Relaxed structures from a DFT study of randomly placed F atoms on Ru sites in RuAl (Pm-3m); 11.8 per 100 lattice sites, or 24% of the Ru sites

They can include metastable forms, forms that only their symmetry keeps from distorting, and reference structures, such as a clean host or a free molecule. Many lattices were held, and may come from another functional. Learned potentials proposed many of the starting structures, and made any amorphous part.

A periodic cell (106 Al, 25 F and 81 Ru atoms), relaxed in PBEsol with the lattice free:
212
Lattice="-0.0193 -11.9725 5.9585 2.9796 -6.0382 -12.03 15.0388 3.0431 3.0307" pbc="T T T"
Al 4.511 -7.463 -10.655
Al 10.486 -4.516 -10.431
F 3.51 -9.011 -9.851
Ru 2.979 -5.979 -9.109
Ru 3.048 -11.997 -8.988
Ru 6.097 -8.997 -9.042
Ru 5.856 -6.081 -9.044
Ru 8.96 -5.989 -9.021
Ru 11.974 -5.968 -8.996
Al 7.417 -4.591 -7.696
Al 4.402 -4.381 -7.672
Al 4.568 -13.563 -7.589
Al 4.314 -7.603 -7.644
Al 7.457 -7.455 -7.563
Al 13.339 -7.536 -7.558
Al 10.537 -10.598 -7.451
Al 7.438 -10.454 -7.481
Al 10.492 -7.401 -7.514
Al 10.5 -4.476 -7.482
Al 13.399 -4.426 -7.502
Al 16.438 -4.389 -7.526
Al 4.681 -10.53 -7.447
Ru 2.965 -15.139 -6.173
Ru 5.899 -15.022 -6.063
Ru 8.965 -11.986 -6.058
Ru 3.045 -9.384 -6.12
Ru 14.953 -6.105 -6.109
Ru 3.029 -3.001 -6.117
Ru 6.18 -12.075 -6.008
Ru 9.079 -9.101 -5.977
Ru 11.896 -8.923 -6.02
F 6.56 -7.69 -5.981
F 4.371 -6.764 -5.984
Ru 9.078 -6.014 -6.01
Ru 12.02 -5.945 -5.968
F 6.813 -5.101 -6.011
Ru 12.003 -2.978 -5.951
F 7.609 -2.929 -5.833
F 2.185 -5.961 -5.2
F 3.056 -12.489 -5.088
Al 16.481 -4.514 -4.876
F 14.949 -10.214 -4.815
Al 16.636 -1.365 -4.69
Al 4.561 -16.565 -4.648
Al 7.417 -16.55 -4.595
Al 7.57 -13.647 -4.615
Al 4.579 -13.498 -4.567
Al 13.165 -10.532 -4.582
Al 4.688 -10.415 -4.598
Al 16.453 -7.506 -4.617
Al 13.557 -4.464 -4.6
Al 13.383 -13.494 -4.535
Al 10.447 -13.367 -4.525
Al 10.498 -10.539 -4.484
Al 7.489 -10.448 -4.488
Al 16.754 -10.379 -4.46
Al 13.453 -7.492 -4.548
Al 10.521 -7.449 -4.467
Al 1.368 -4.505 -4.481
Al 10.444 -4.473 -4.545
Al 10.474 -1.477 -4.538
Al 13.534 -1.486 -4.492
Al 7.521 -7.489 -4.401
Al 7.534 -4.444 -4.386
Al 4.521 -4.3 -4.445
Al 4.551 -7.455 -4.321
F 15.072 -3.317 -4.348
F 14.94 -12.548 -4.124
F 3.025 -14.459 -3.926
F 2.938 -4.588 -3.405
Ru 2.993 -9.021 -3.171
Ru 6.055 -14.992 -3.08
Ru 14.918 -15.049 -3.117
Ru 5.849 -12.026 -3.051
F 16.404 -4.86 -3.067
Ru 11.894 -2.985 -3.11
F 2.58 -2.129 -3.145
Ru 8.96 -14.993 -2.989
Ru 11.904 -14.891 -3.044
Ru 17.912 -14.922 -3.006
Ru 11.929 -11.984 -2.967
F 8.153 -11.578 -3.003
Ru 6.026 -8.984 -2.977
Ru 12.054 -8.963 -3.019
Ru 9.048 -8.935 -3.024
Ru 14.999 -8.872 -2.952
Ru 9.035 -5.963 -3.046
Ru 11.913 -5.906 -2.967
Ru 3.025 -11.888 -2.914
Ru 5.985 -5.919 -2.95
F 14.098 -5.174 -2.932
Ru 6.034 -3.004 -2.92
Ru 8.995 -2.939 -2.933
Al 16.387 -10.584 -1.626
Al 4.401 -7.516 -1.572
Al 13.647 -1.589 -1.612
Al 4.585 -13.545 -1.499
Al 10.408 -13.494 -1.459
Al 13.482 -13.529 -1.495
Al 16.293 -13.521 -1.548
Al 1.467 -10.478 -1.524
Al 13.473 -10.479 -1.535
Al 4.484 -10.418 -1.506
Al 7.518 -10.413 -1.509
Al 10.556 -10.423 -1.485
Al 1.527 -7.498 -1.506
Al 7.565 -7.509 -1.53
Al 10.523 -7.47 -1.508
Al 13.499 -7.477 -1.467
Al 16.396 -7.408 -1.455
Al 1.469 -4.519 -1.472
Al 4.419 -4.46 -1.527
Al 7.593 -4.524 -1.514
Al 1.45 -1.484 -1.494
Al 4.587 -1.532 -1.479
Al 10.448 -1.5 -1.455
Al 7.52 -13.618 -1.419
Al 10.496 -4.473 -1.45
Al 13.373 -4.321 -1.364
Al 7.485 -1.52 -1.419
Al 16.538 -4.391 -1.285
F 12.058 -0.845 -0.806
Ru 6.057 -11.932 -0.154
Ru 2.966 -8.981 -0.063
Ru 9.035 -8.987 -0.056
Ru 15.079 -9.001 -0.071
Ru 5.985 -6.166 -0.141
Ru 3.064 -0.032 -0.119
Ru 3.068 -12.051 -0.042
Ru 11.984 -11.982 -0.03
Ru 14.944 -11.969 -0.04
Ru 8.979 -11.94 0.03
Ru 12.026 -8.976 -0.009
Ru 5.987 -8.944 0.016
Ru 3.059 -5.973 -0.019
Ru 8.973 -5.972 -0.009
Ru 12.037 -6.013 -0.002
Ru 2.943 -2.997 -0.026
Ru 9.01 -2.973 0.02
Ru 5.982 -0.037 0.013
Ru 14.97 0.015 0.019
Ru 8.911 0.065 -0.026
Ru 14.977 -5.898 0.052
Ru 14.948 -2.997 0.082
F 5.988 -3.919 0.519
Al 1.439 -13.455 1.393
Al 4.651 -13.484 1.393
Al 1.5 -10.495 1.435
Al 4.478 -10.454 1.409
Al 7.518 -10.394 1.434
Al 10.477 -7.56 1.442
Al 13.571 -7.527 1.448
Al 10.442 -4.475 1.437
Al 7.463 -13.479 1.471
Al 10.544 -10.421 1.488
Al 13.51 -10.435 1.488
Al 16.502 -10.374 1.459
Al 1.549 -7.544 1.491
Al 4.425 -7.498 1.474
Al 7.561 -7.484 1.456
Al 1.556 -4.519 1.472
Al 4.409 -4.516 1.491
Al 7.577 -4.533 1.488
Al 4.483 -1.449 1.482
Al 7.465 -1.442 1.529
Al 10.168 -1.446 1.538
F 11.96 -1.403 1.462
Al 10.434 1.504 1.524
Al 13.537 1.537 1.516
Al 13.561 -4.469 1.603
Al 13.747 -1.467 1.571
F 11.953 -3.677 2.15
F 6.002 -5.064 2.505
F 6.902 -11.786 2.682
Ru 12.02 -11.996 2.898
Ru 15.114 -11.976 2.924
Ru 3.043 -11.924 2.915
Ru 6.005 -8.891 2.935
Ru 11.991 -6.169 2.902
Ru 9.145 -11.959 2.969
Ru 3.062 -9.036 2.967
Ru 8.915 -8.963 3.025
Ru 12.04 -8.969 3
Ru 15.022 -8.921 2.978
Ru 2.978 -5.976 3.044
Ru 9.14 -5.978 2.983
Ru 14.978 -5.975 3.027
Ru 8.843 -3.006 3.012
Ru 14.989 0.081 2.968
Ru 15.088 -2.948 3.079
Ru 5.981 -2.836 3.171
Ru 11.99 0.102 3.25
Al 1.514 -10.551 4.41
Al 7.385 -10.446 4.443
Al 10.478 -10.431 4.439
Al 13.566 -10.449 4.411
Al 4.544 -7.532 4.442
Al 4.531 -10.439 4.462
Al 10.516 -7.572 4.455
Al 13.525 -7.465 4.535
Al 7.501 -7.33 4.456
Al 13.544 -1.548 4.487
Al 10.226 -4.482 4.611
Al 13.763 -4.463 4.579
F 11.994 -4.095 4.674
Ru 11.973 -9.038 5.977
Ru 15.012 -8.978 5.965
Ru 9.059 -8.921 5.979
Ru 15.04 -5.973 6.05
F 10.598 -5.746 6.031
F 6.878 -9.351 6.088
Al 13.502 -7.472 7.39

A periodic cell (106 Al, 25 F and 81 Ru atoms), relaxed in PBEsol with the lattice free:
212
Lattice="-3.0219 6.0192 -12.0051 2.9875 -12.0187 -5.9843 -15.0349 -3.0176 -0.0226" pbc="T T T"
Al -10.522 -7.522 -16.58
Al -13.632 -7.559 -16.55
Al -7.595 -7.541 -16.541
Al -7.551 -4.514 -16.503
Al -1.541 -4.467 -16.492
Al -4.477 -4.433 -16.47
Al -4.466 -7.539 -16.339
F -6.155 -6.648 -15.74
F -13.689 -5.961 -15.641
Ru -8.997 -8.968 -14.999
Ru -9.028 -6.107 -15.014
Ru -3.016 -5.956 -14.974
Ru -0.087 -6.007 -14.978
F -9.971 -3.857 -15.038
Ru -6.086 -3.063 -15.014
Ru -15.122 -2.964 -14.914
Ru -3.035 -3.038 -14.949
F -12.019 -7.308 -14.587
F -12.023 -4.723 -14.48
Al -10.654 -10.385 -13.586
Al -13.514 -7.779 -13.575
Al -16.704 -1.45 -13.56
Al -1.636 -1.442 -13.614
Al -4.586 1.549 -13.602
Al -13.538 -10.498 -13.488
Al -7.548 -7.545 -13.47
Al -4.487 -7.49 -13.514
Al -7.508 -4.501 -13.5
Al -4.6 -4.531 -13.502
Al -13.517 -4.184 -13.546
Al -7.562 -1.511 -13.505
Al -4.558 -1.517 -13.514
Al -7.503 1.435 -13.544
Al -10.522 -7.58 -13.445
Al -1.513 -7.444 -13.405
Al -1.517 -4.516 -13.449
Al -13.507 -1.486 -13.445
Al -10.583 -1.473 -13.447
Al -10.573 -4.459 -13.337
F -13.761 -5.985 -13.197
Ru -5.998 -8.977 -12.07
Ru -9.037 -5.997 -12.125
Ru -3.053 -2.977 -12.123
Ru -3.106 0.005 -12.058
Ru -9.033 0.057 -12.07
Ru -6.104 3.038 -12.108
Ru -8.994 -9.107 -12.033
Ru -2.992 -8.962 -12.002
Ru -0.028 -8.993 -11.973
Ru -6.06 -6.015 -12.008
Ru -3.067 -5.955 -11.984
Ru -0.016 -5.979 -11.98
Ru -9.029 -2.951 -12.007
Ru -6.06 -2.997 -12.016
Ru -12.05 -0.014 -11.97
Ru -6.026 0.042 -12.035
Ru -15.075 0.122 -12.036
Ru -8.974 2.933 -11.953
Ru -12.007 3.017 -12.043
Ru -3.072 3.038 -12.038
Ru -15.053 3.053 -11.972
Ru -12.054 -8.998 -11.907
Ru -12.023 -2.989 -11.857
Ru -11.961 -6.035 -11.642
F -15.011 -5.091 -11.163
F -15.49 -2.746 -11.237
Al -7.549 -1.457 -10.561
Al -4.531 -1.484 -10.563
Al -10.563 1.49 -10.55
Al -4.542 1.541 -10.579
Al -4.51 4.548 -10.56
Al -13.6 -10.505 -10.498
Al -7.485 -10.44 -10.516
Al -4.533 -10.272 -10.548
Al -10.301 -7.656 -10.547
Al -7.51 -7.541 -10.535
Al -4.551 -7.493 -10.526
Al -1.509 -7.519 -10.493
Al -1.531 -4.731 -10.474
Al -7.504 -4.489 -10.538
Al -4.573 -4.497 -10.54
Al -10.354 -4.397 -10.476
Al -13.505 -1.364 -10.486
Al -10.464 -1.419 -10.498
Al -1.554 -1.294 -10.536
Al -7.5 1.462 -10.519
Al -16.558 1.568 -10.527
Al -13.539 1.562 -10.508
Al -1.615 1.672 -10.544
Al -10.542 -10.473 -10.418
Al -13.665 -7.64 -10.435
Al -13.5 -4.345 -10.343
F -1.858 -3.023 -9.985
F -12.111 -12.759 -9.54
F -5.189 3.022 -9.426
Ru -11.858 -6.154 -9.315
Ru -8.963 -6.009 -9.088
Ru -6.014 -2.932 -9.054
Ru -6.004 -0.021 -9.091
Ru -9.079 -12.064 -9.011
Ru -8.96 -9.094 -8.963
Ru -3.039 -9.06 -8.973
Ru -0.048 -9.053 -9.003
Ru -6.025 -9 -9.02
Ru -12.03 -8.939 -8.968
Ru -3.053 -6.064 -9.044
Ru -5.997 -5.993 -8.996
Ru -8.963 -2.976 -8.968
Ru -15.065 -2.87 -8.982
Ru -15.06 0.027 -9.049
Ru -9.033 0.009 -9.018
Ru -3.054 0.13 -9.046
Ru -12.027 0.16 -8.958
Ru -9.009 2.915 -9.034
Ru -2.949 3.114 -8.998
Ru -0.069 -6.059 -8.892
F -11.945 -2.343 -7.972
Al -4.484 -4.42 -7.702
Al -13.516 -10.587 -7.588
Al -10.647 -10.56 -7.592
Al -7.43 -10.612 -7.591
F -11.963 -4.691 -7.577
Al -7.449 -4.527 -7.554
F -1.256 -2.975 -7.639
Al -4.436 -1.519 -7.645
Al -1.544 -1.209 -7.563
Al -7.415 1.62 -7.574
Al -10.548 -13.53 -7.466
Al -4.534 -10.545 -7.487
Al -10.354 -7.6 -7.55
Al -4.579 -7.585 -7.513
Al -1.522 -7.645 -7.48
Al -7.516 -7.474 -7.525
Al -13.752 -4.325 -7.537
Al -7.502 -1.581 -7.478
Al -13.541 -1.435 -7.544
Al -10.451 1.483 -7.482
Al -4.507 1.505 -7.451
Al -1.565 1.62 -7.478
Al -1.507 -10.473 -7.43
Al 1.41 -10.544 -7.428
Al -13.537 -7.784 -7.407
Al -1.653 -4.741 -7.352
Al -10.132 -4.634 -7.373
Al -10.412 -1.457 -7.391
F -13.944 -6.052 -7.146
F -3.141 -6.498 -6.768
F -7.048 -0.004 -6.681
F -10.439 -6.213 -6.351
Ru -12.112 -12.015 -6.111
Ru -9.072 -11.991 -6.102
Ru -5.926 -3.113 -6.053
Ru -15.018 -2.889 -6.051
Ru -14.999 0.077 -6.084
Ru 0.017 -12.078 -5.962
Ru -5.968 -12.022 -5.991
Ru 2.967 -11.951 -5.987
Ru -8.986 -9.156 -6.02
Ru -6.049 -8.999 -6.05
Ru 0.009 -8.993 -5.961
Ru -0.103 -6.125 -5.971
Ru -6 -6.005 -5.993
Ru -8.955 -3.029 -5.958
Ru -3.156 -3.006 -5.988
Ru -3.042 -0.049 -6.003
Ru -12.193 0.112 -6.019
Ru -3.055 -9.125 -5.945
F -12.535 -7.516 -5.876
F -2.227 -12.506 -5.839
F -12.131 -5.063 -5.263
Al -7.517 -10.582 -4.659
Al -10.796 -10.405 -4.637
Al -7.597 -7.468 -4.612
Al -7.575 -4.645 -4.568
Al -10.629 -1.658 -4.621
Al -1.439 -1.453 -4.606
Al -4.573 -1.439 -4.58
Al -4.538 1.517 -4.576
Al -1.564 1.514 -4.565
Al -1.537 -7.625 -4.465
Al -4.441 -4.634 -4.504
Al -1.583 -4.484 -4.524
Al -13.593 -4.349 -4.464
Al -13.463 -1.563 -4.54
Al -13.617 -7.583 -4.4
Al -4.622 -7.626 -4.447
Al 1.482 -7.545 -4.42
Al -10.531 -4.446 -4.434
F -9.722 -0.078 -4.408
F -7.509 -0.05 -4.424
Al -7.269 -1.898 -4.316
Al -10.268 -7.798 -4.197
Ru -0.116 -6.002 -3.076
Ru -0.021 -2.944 -3.078
F -3.516 -2.065 -3.077
Ru -6.117 -6.168 -3.03
Ru -3.047 -6.12 -3.021
Ru -9.042 -6.019 -2.991
F -5.163 -3.68 -3.027
Ru -9.022 -3.053 -3.006
Ru -15.086 -3.039 -3.04
Ru -3.028 0.144 -2.991
Ru -12.014 -6.062 -2.879
Ru -12.028 -2.95 -2.926
Ru -5.884 0.017 -2.939
Al -13.582 -4.464 -1.521
Al -10.503 -4.491 -1.461
Al -7.542 -4.526 -1.496
Al -7.48 -1.564 -1.536
Al -10.472 -1.494 -1.492
Al -4.561 -1.503 -1.5
Al -1.467 -1.452 -1.488

A periodic cell (106 Al, 25 F and 81 Ru atoms), relaxed in PBEsol with the lattice free:
212
Lattice="-3.0217 6.0292 -12.0168 2.9901 -12.005 -5.974 -15.0159 -3.0077 -0.0197" pbc="T T T"
F -5.205 -6.042 -17.427
Al -13.599 -7.525 -16.559
Al -10.512 -7.482 -16.584
Al -7.575 -7.53 -16.573
Al -4.525 -4.458 -16.493
Al -7.569 -4.44 -16.52
Al -1.518 -4.442 -16.506
Al -4.436 -7.508 -16.345
F -13.721 -5.946 -15.624
F -6.205 -6.82 -15.496
Ru -8.992 -8.934 -15.015
Ru -9.004 -6.078 -15.022
Ru -0.078 -6.001 -14.983
Ru -2.969 -5.93 -14.978
F -9.949 -3.819 -15.046
Ru -6.078 -3.057 -15.027
Ru -3.038 -3.05 -14.968
Ru -15.102 -2.947 -14.929
F -12.01 -7.289 -14.618
F -12.001 -4.704 -14.516
Al -10.625 -10.353 -13.598
Al -13.485 -7.761 -13.576
Al -13.491 -4.168 -13.567
Al -16.683 -1.434 -13.573
Al -1.638 -1.442 -13.638
Al -7.502 1.432 -13.56
Al -4.588 1.566 -13.612
Al -13.513 -10.483 -13.485
Al -10.507 -7.551 -13.461
Al -7.549 -7.52 -13.469
Al -4.431 -7.48 -13.523
Al -7.487 -4.492 -13.498
Al -4.6 -4.534 -13.516
Al -13.489 -1.473 -13.453
Al -10.562 -1.46 -13.46
Al -7.553 -1.506 -13.521
Al -4.554 -1.51 -13.534
Al -1.506 -7.442 -13.4
Al -1.492 -4.496 -13.439
Al -10.548 -4.444 -13.356
F -13.721 -5.965 -13.196
Ru -5.977 -8.917 -12.072
Ru -9.026 -5.975 -12.117
Ru -3.048 -2.968 -12.136
Ru -3.105 0.01 -12.07
Ru -9.02 0.054 -12.077
Ru -6.018 0.051 -12.063
Ru -12.005 3.024 -12.057
Ru -3.067 3.042 -12.052
Ru -6.129 3.064 -12.115
Ru -8.976 -9.082 -12.029
Ru -2.997 -8.958 -11.991
Ru -0.029 -8.994 -11.969
Ru -6.04 -6.011 -12
Ru -0.003 -5.976 -11.982
Ru -3.053 -5.933 -11.982
Ru -6.047 -2.984 -12.025
Ru -9.007 -2.94 -12.008
Ru -12.027 -0.002 -11.981
Ru -15.056 0.125 -12.045
Ru -15.026 3.064 -11.982
Ru -12.024 -8.973 -11.918
Ru -12 -2.977 -11.88
Ru -8.931 2.957 -11.949
Ru -11.932 -6.007 -11.652
F -15.478 -2.728 -11.259
F -14.98 -5.063 -11.186
Al -4.523 -10.314 -10.556
Al -4.526 -1.486 -10.569
Al -7.524 -1.434 -10.564
Al -1.546 -1.288 -10.554
Al -10.542 1.51 -10.563
Al -4.546 1.553 -10.602
Al -1.62 1.676 -10.554
Al -4.499 4.544 -10.578
Al -13.561 -10.492 -10.499
Al -7.49 -10.415 -10.479
Al -10.289 -7.638 -10.54
Al -7.507 -7.523 -10.522
Al -4.524 -7.481 -10.511
Al -1.504 -7.508 -10.494
Al -1.508 -4.718 -10.477
Al -7.484 -4.472 -10.54
Al -4.562 -4.474 -10.536
Al -10.333 -4.352 -10.459
Al -13.482 -1.355 -10.499
Al -10.446 -1.418 -10.503
Al -7.491 1.443 -10.514
Al -16.535 1.578 -10.539
Al -13.518 1.568 -10.522
Al -10.521 -10.437 -10.409
Al -13.626 -7.631 -10.436
Al -13.476 -4.316 -10.358
F -1.821 -3.011 -9.984
F -12.016 -12.767 -9.482
F -5.189 3.012 -9.439
Ru -11.838 -6.126 -9.327
Ru -8.95 -5.984 -9.087
Ru -15.039 0.044 -9.067
Ru -5.976 -0.015 -9.08
Ru -3.064 0.138 -9.059
Ru -9.029 -12.048 -9.04
Ru -3.038 -9.051 -8.973
Ru -6.007 -8.991 -9.031
Ru -0.035 -9.042 -9.011
Ru -12.01 -8.93 -8.954
Ru -5.983 -5.974 -8.998
Ru -3.039 -6.041 -9.047
Ru -15.054 -2.853 -8.994
Ru -6.012 -2.919 -9.046
Ru -9.034 0.025 -9.013
Ru -12.004 0.164 -8.974
Ru -8.976 2.921 -9.033
Ru -2.95 3.113 -9.007
Ru -8.955 -9.062 -8.941
Ru -0.059 -6.051 -8.898
Ru -8.911 -2.943 -8.943
F -11.956 -2.375 -7.98
Al -4.491 -4.395 -7.691
Al -13.504 -10.567 -7.573
Al -7.391 -10.613 -7.617
Al -10.617 -10.527 -7.574
F -11.952 -4.707 -7.571
Al -13.738 -4.31 -7.553
F -1.295 -2.962 -7.617
Al -4.483 -1.462 -7.592
Al -13.529 -1.424 -7.568
Al -1.552 -1.19 -7.576
Al -7.397 1.554 -7.569
Al -10.347 -7.57 -7.539
Al -4.571 -7.561 -7.517
Al -1.5 -7.636 -7.486
Al -7.499 -7.448 -7.532
Al -7.429 -4.512 -7.543
Al -10.47 1.538 -7.531
Al -1.558 1.632 -7.489
Al -10.505 -13.534 -7.444
Al -4.524 -10.492 -7.447
Al 1.432 -10.531 -7.436
Al -1.484 -10.447 -7.437
Al -13.52 -7.768 -7.405
Al -10.116 -4.607 -7.379
Al -10.42 -1.489 -7.433
Al -7.439 -1.438 -7.438
Al -4.531 1.472 -7.434
Al -1.649 -4.739 -7.345
F -13.957 -6.036 -7.18
F -3.137 -6.447 -6.783
F -10.391 -6.179 -6.338
F -7.434 0.09 -6.341
Ru -12.076 -11.997 -6.118
Ru -9.042 -11.969 -6.111
Ru -14.992 -2.878 -6.058
Ru -14.949 0.095 -6.095
Ru -12.037 -14.96 -6.002
Ru 0.054 -12.062 -5.97
Ru -5.947 -11.998 -5.97
Ru -8.964 -9.138 -6.02
Ru -3.048 -9.058 -5.953
Ru -6.06 -8.967 -6.049
Ru 0.011 -9.009 -5.954
Ru -0.098 -6.114 -5.963
Ru -5.992 -5.983 -5.989
Ru -5.943 -3.066 -6.042
Ru -8.938 -3.005 -5.966
Ru -3.168 -2.988 -5.983
Ru -3.018 -0.032 -5.998
Ru -12.208 0.113 -6.025
F -12.514 -7.457 -5.884
F -12.095 -5.032 -5.263
F -9.757 0.009 -5.127
Al -7.511 -10.566 -4.645
Al -10.765 -10.403 -4.624
Al -7.588 -7.44 -4.608
Al -7.565 -4.621 -4.56
Al -10.554 -1.612 -4.571
Al -1.431 -1.454 -4.613
Al -4.604 -1.381 -4.601
Al -4.553 1.506 -4.574
Al -1.525 1.537 -4.569
Al -1.523 -7.622 -4.458
Al -4.45 -4.6 -4.492
Al -1.589 -4.476 -4.516
Al -13.576 -4.35 -4.47
Al -13.431 -1.579 -4.545
Al -13.591 -7.571 -4.405
Al -4.618 -7.61 -4.445
Al 1.482 -7.545 -4.427
Al -10.495 -4.427 -4.435
Al -7.276 -1.856 -4.286
Al -10.252 -7.788 -4.201
F -7.77 -0.038 -4.017
Ru -0.11 -5.999 -3.074
Ru -0.018 -2.945 -3.082
F -3.513 -2.045 -3.11
Ru -6.103 -6.152 -3.026
Ru -3.045 -6.112 -3.031
Ru -9.024 -6.009 -2.984
F -5.16 -3.645 -3.008
Ru -15.058 -3.042 -3.042
Ru -9.006 -3.033 -2.992
Ru -3.015 0.158 -3.02
Ru -11.988 -6.056 -2.881
Ru -12.009 -2.95 -2.925
Ru -5.89 0.025 -2.887
Al -13.552 -4.462 -1.522
Al -10.489 -4.492 -1.459
Al -7.52 -4.518 -1.487
Al -7.425 -1.57 -1.464
Al -10.438 -1.473 -1.512
Al -4.514 -1.518 -1.535
Al -1.462 -1.458 -1.493

A periodic cell (106 Al, 25 F and 81 Ru atoms), relaxed in PBEsol with the lattice free:
212
Lattice="0.0299 -5.9977 11.9755 -8.9743 9.0474 5.9908 -11.9964 -9.0434 -3.0471" pbc="T T T"
Al -10.405 -7.57 -1.551
F -13.01 -6.027 -1.211
Ru -11.998 -9.142 -0.23
Ru -8.905 -5.971 -0.155
Ru -8.969 -3.226 -0.046
Ru -6.004 -3.097 -0.028
Ru -15.165 -6.021 0.119
F -11.958 -5.185 0.757
F -11.943 -7.465 1.204
Al -13.756 -7.579 1.398
Al -1.521 -1.559 1.428
Al -13.485 -1.48 1.402
Al -10.422 -1.48 1.423
Al -1.528 1.289 1.356
Al -10.134 -7.478 1.486
Al -4.52 -4.511 1.473
Al -16.555 -4.43 1.459
Al -13.505 -4.429 1.482
Al -7.446 -1.667 1.5
Al -4.576 -1.581 1.499
Al -4.586 1.547 1.546
Al -7.487 -4.586 1.553
Al -10.413 -4.486 1.567
F -10.619 -6.065 2.626
Ru -6.053 -0.005 2.847
Ru -11.992 -11.942 2.9
Ru -5.927 -6.064 2.949
Ru -3.014 -3.004 2.908
Ru -11.95 -2.882 2.876
Ru -18.014 -0.011 2.908
Ru -11.892 -0.031 2.948
Ru -6.017 3.101 2.929
Ru -8.934 -9.02 2.958
F -13.234 -8.218 3.007
Ru -14.963 -5.75 2.979
Ru -14.912 -3.085 3.028
Ru -6.045 -3.084 2.987
Ru -17.942 -2.967 2.953
Ru -9.026 -2.996 3.047
Ru -8.905 0.048 3.035
Ru -3.03 0.006 2.963
F -15.02 -0.804 3.325
Al -4.563 -1.594 4.333
Al -1.509 -1.576 4.328
Al -13.507 1.407 4.296
Al -10.472 -10.444 4.368
Al -13.264 -4.562 4.37
Al -7.484 -4.582 4.438
Al -16.456 1.438 4.425
Al -4.678 1.435 4.352
Al -7.558 1.628 4.45
Al -13.444 4.61 4.38
Al -10.481 4.858 4.447
Al -13.442 -10.58 4.529
Al -10.353 -7.567 4.546
Al -7.513 -7.457 4.46
Al -10.417 -4.554 4.491
Al -16.559 -4.452 4.469
Al -4.494 -4.482 4.452
Al -19.405 -1.563 4.455
Al -16.507 -1.495 4.502
Al -13.469 -1.473 4.491
Al -10.4 -1.463 4.536
Al -7.409 -1.44 4.495
Al -10.446 1.309 4.468
Al -7.483 4.514 4.502
Al -13.368 -7.513 4.665
F -10.576 3.086 4.746
F -12.842 3.006 5.107
F -11.874 -2.56 5.163
Ru -14.89 -5.92 5.742
F -6.085 1.49 5.65
Ru -11.897 -11.992 5.902
Ru -8.933 -9.07 5.948
Ru -11.894 -6.026 5.945
Ru -5.944 -6.015 5.932
Ru -2.965 -3.087 5.939
Ru -14.953 -3.016 5.924
Ru -8.868 -2.98 5.922
Ru -17.942 0.014 5.928
Ru -15.039 2.972 5.93
Ru -11.942 -9.057 5.98
Ru -8.936 -5.961 6.025
Ru -17.997 -3.026 5.963
Ru -5.941 -2.981 5.992
Ru -14.901 0.025 6.045
Ru -12.027 0.09 5.974
F -3.873 1.225 6.043
Ru -8.948 5.98 5.977
Ru -12.011 6.077 5.977
Ru -8.897 8.951 5.956
Ru -14.917 -9.014 6.085
Ru -9.031 0.032 6.076
Ru -8.847 3.018 6.186
F -2.976 -0.856 6.505
Al -13.316 -4.41 7.312
Al -13.407 -10.572 7.434
Al -10.451 -7.536 7.426
Al -7.433 -7.519 7.436
Al -4.48 -7.483 7.424
Al -4.487 -4.497 7.442
Al -16.457 -4.422 7.449
Al -10.47 -4.419 7.418
Al -16.48 -1.511 7.396
Al -19.431 -1.433 7.439
Al -7.331 -1.344 7.365
Al -16.437 1.544 7.439
Al -10.452 -10.511 7.518
Al -16.439 -7.512 7.474
Al -13.414 -7.447 7.485
Al -7.357 -4.592 7.513
Al -1.442 -4.418 7.472
Al -13.407 -1.475 7.454
Al -10.553 -1.437 7.522
Al -13.451 1.54 7.473
Al -10.508 1.531 7.532
Al -7.391 1.598 7.533
Al -7.422 4.521 7.514
Al -10.429 4.577 7.496
Al -4.482 -1.523 7.553
Al -4.443 1.526 7.767
F -15.053 -6.294 8.085
F -8.394 -2.809 8.138
Ru -5.933 -9.104 8.826
Ru -2.911 -5.943 8.825
Ru -8.931 -12.049 8.924
Ru -14.918 -9.077 8.932
Ru -11.978 -8.999 8.925
Ru -8.944 -8.954 8.942
Ru -17.933 -5.996 8.937
Ru -8.987 -6.025 8.895
Ru -11.906 -5.916 8.937
Ru -14.874 -2.951 8.88
Ru -11.927 3.082 8.915
Ru -17.926 -2.969 8.959
Ru -11.973 -3.018 8.97
Ru -5.945 -2.969 8.972
Ru -2.964 -3.028 8.985
Ru -15.053 0.011 8.971
Ru -8.882 0.04 8.952
Ru -5.947 0.031 8.986
Ru -8.929 6.051 8.99
Ru -5.9 3.049 9.079
F -12.277 0.079 9.78
F -5.021 -6.025 10.15
Al -10.431 -10.457 10.301
Al -7.396 -10.516 10.334
Al -1.26 -4.626 10.282
Al -16.4 -4.485 10.324
Al -19.419 -4.436 10.333
F -8.907 2.961 10.339
Al -13.433 -10.29 10.431
Al -7.381 -7.749 10.393
Al -4.523 -7.719 10.437
Al -16.433 -7.571 10.432
Al -13.418 -7.465 10.415
Al -10.5 -7.509 10.397
Al -13.552 -4.561 10.404
Al -7.566 -4.328 10.385
Al -16.452 -1.507 10.443
Al -10.354 -1.49 10.352
Al -13.471 -1.427 10.432
Al -13.452 1.543 10.432
Al -10.335 1.586 10.379
Al -10.482 4.634 10.393
Al -10.357 -4.548 10.456
Al -4.513 -4.295 10.502
Al -4.448 -1.524 10.52
Al -7.41 -1.401 10.499
Al -7.442 1.536 10.528
Al -7.452 4.577 10.521
F -7.231 -6.032 10.944
Ru -11.915 -2.968 11.741
F -1.946 -3.745 11.823
Ru -14.918 -9.01 11.944
Ru -14.998 -6.015 11.916
Ru -17.751 -5.94 11.902
Ru -8.967 -2.983 11.903
Ru -8.972 -0.008 11.929
Ru -14.904 0.099 11.919
Ru -11.992 3.024 11.857
Ru -11.873 -8.898 11.955
Ru -11.996 -5.933 11.95
F -3.872 -5.186 11.989
Ru -18.117 -3.026 11.952
Ru -6.083 -2.918 12.008
F -15.773 -2.564 11.96
Ru -11.923 0.03 12.039
Ru -5.876 0.052 11.977
F -8.815 -6.686 12.603
F -9.666 3.108 12.615
Al -16.476 -7.563 13.4
Al -10.441 -4.471 13.43
Al -13.441 -4.448 13.409
Al -16.499 -1.457 13.435
Al -13.354 -1.54 13.42
Al -7.392 1.468 13.397
Al -10.403 1.55 13.434
Al -16.414 -4.554 13.518
Al -19.474 -4.448 13.519
Al -10.449 -1.397 13.455
Al -7.503 -1.399 13.482
Al -4.421 -1.442 13.459
Al -7.582 -4.311 13.578
F -8.047 3.046 14.292
F -10.576 -2.924 14.454
Ru -14.933 -3.024 14.891
Ru -8.935 0.086 14.927
Ru -11.938 0.16 14.911
Ru -5.987 0.048 14.959
Al -7.411 1.486 16.452
Al -10.445 1.619 16.454
